crystal & space group & case & method & remark & result \\
\hline
tetragonal KBC4N4 & I41/a & Vac_C^×, 40-atom cell & SOGGA11 & - & total spin magnetic moment of the cell 2 Bohr magnetons; maximum atom-resolved spin moment 1.271 Bohr magnetons \\
rhombohedral Ga2PbBr6 & R3 & Pb_Ga^× (site 1 of 2), 36-atom cell & LDA & - & total spin magnetic moment of the cell 1 Bohr magnetons; maximum atom-resolved spin moment 0.442 Bohr magnetons \\
monoclinic LuVO4 & C2/c & Na_V, 1 in 4 & TASK & - & total spin magnetic moment of the cell 4 Bohr magnetons; maximum atom-resolved spin moment 0.716 Bohr magnetons \\
monoclinic SrCa2PbTe4 & P2/m & H_i^×, 32-atom cell & PBEsol & - & total spin magnetic moment of the cell 1 Bohr magnetons; maximum atom-resolved spin moment 0.285 Bohr magnetons \\
trigonal BaMnP2Se8 & P-3 & Si_P, 1 in 6 & Hartree-Fock & - & total spin magnetic moment of the cell 8 Bohr magnetons; maximum atom-resolved spin moment 4.614 Bohr magnetons \\
B3 BeSe & - & Fe_Be, 1 in 27 & LDA & - & total spin magnetic moment of the cell 4 Bohr magnetons; maximum atom-resolved spin moment 3.015 Bohr magnetons \\
monoclinic Ga3Al2N4P & Cm & Hg_Al (site 1 of 2), 1 in 6 & PBEsol & doubtful & total spin magnetic moment of the cell 0.332 Bohr magnetons; maximum atom-resolved spin moment 0.062 Bohr magnetons \\
monoclinic Lu2Si2O7 & P21/m & P_O (site 5 of 5), 1 in 28 & PBEsol & - & total spin magnetic moment of the cell 1 Bohr magnetons; maximum atom-resolved spin moment 0.333 Bohr magnetons \\
orthorhombic PtBr2I2 & Cmmm & Se_I, 1 in 10 & LDA & - & total spin magnetic moment of the cell 0.919 Bohr magnetons; maximum atom-resolved spin moment 0.297 Bohr magnetons \\
cubic Ca6VO8 & Fm-3m & Y_Ca, 1 in 12 & HSE06 & - & total spin magnetic moment of the cell 3 Bohr magnetons; maximum atom-resolved spin moment 1.272 Bohr magnetons \\
monoclinic LiCrP2O7 & P21 & N_O (site 1 of 7), 1 in 28 & PBEsol & - & total spin magnetic moment of the cell 11 Bohr magnetons; maximum atom-resolved spin moment 2.492 Bohr magnetons \\
rhombohedral VMo2CrO6 & R3 & Mo_i^×, 40-atom cell & PBEsol & doubtful: the moment doesn't fit the electron count, so bands are partly filled on this k-mesh & total spin magnetic moment of the cell 1.762 Bohr magnetons; maximum atom-resolved spin moment 1.026 Bohr magnetons \\
monoclinic SO3 & P21/c & Cu_S, 1 in 8 & r2SCAN+rVV10 & - & total spin magnetic moment of the cell 3 Bohr magnetons; maximum atom-resolved spin moment 1.134 Bohr magnetons \\
tetragonal K2TeI4 & I4/mmm & Vac_I^×, 28-atom cell & r2SCAN & - & total spin magnetic moment of the cell 0.999 Bohr magnetons; maximum atom-resolved spin moment 0.369 Bohr magnetons \\
orthorhombic SrZrO3 & Pnma & Ge_O (site 1 of 2), 1 in 24 & PBEsol & - & total spin magnetic moment of the cell 2 Bohr magnetons; maximum atom-resolved spin moment 0.668 Bohr magnetons \\
chalcopyrite CuGaSe2 & I-42d & Mo_Ga, 1 in 8 & SOGGA & - & total spin magnetic moment of the cell 1.073 Bohr magnetons; maximum atom-resolved spin moment 0.804 Bohr magnetons \\
monoclinic Mg2InAl3O8 & C2/m & Vac_Al^× (4-fold site), 28-atom cell & vdW-DF-cx & - & total spin magnetic moment of the cell 3 Bohr magnetons; maximum atom-resolved spin moment 0.837 Bohr magnetons \\
B20 RuGe & P213 & Sn substituting for Ru, 1 in 16 & r2SCAN+rVV10 & - & total spin magnetic moment of the cell 2 Bohr magnetons; maximum atom-resolved spin moment 0.340 Bohr magnetons \\
rhombohedral HfPt2S6 & R-3 & Bi_Hf, 1 in 4 & HLE17 & doubtful & total spin magnetic moment of the cell 0.981 Bohr magnetons \\
rhombohedral Y3Sc4N7 & R-3m & Vac_Sc^× (site 2 of 2), 42-atom cell & r2SCAN & doubtful: the moment doesn't fit the electron count, so bands are partly filled on this k-mesh & total spin magnetic moment of the cell 2.125 Bohr magnetons; maximum atom-resolved spin moment 0.291 Bohr magnetons \\
orthorhombic Rb2PdF3Cl & Amm2 & Vac_Cl^×, 28-atom cell & OFR2 & - & total spin magnetic moment of the cell 1 Bohr magnetons; maximum atom-resolved spin moment 0.712 Bohr magnetons \\
triclinic Fe2Bi5O12 & P-1 & Se_O (site 3 of 4), 1 in 24 & HSE06 & not the ground state & total spin magnetic moment of the cell 14 Bohr magnetons \\
Fr2CdSe2 & Ibam & neutral H interstitial, 30-atom cell & v2-sregTM & - & total spin magnetic moment of the cell 1 Bohr magnetons \\
Li2PdBr6 & P-31m & neutral Br vacancy, 27-atom cell & PBEsol+SOC & - & total spin magnetic moment of the cell 0.992 Bohr magnetons; maximum atom-resolved spin moment 0.395 Bohr magnetons; maximum absolute site-resolved orbital moment m_orb 0.065 Bohr magnetons \\